Calculated properties

At the r²SCAN level, La₃Zn₂Al intermetallic (P-3m1, No. 164) shows a real part of the relative permittivity at 633 nm of -3.3 and an imaginary part of the dielectric function at 633 nm of 22. At the r²SCAN level, La4As3O4 (Amm2) shows an interband ε_2 at 3 eV of 4.9 and an interband ε_2 at 5 eV of 5.4.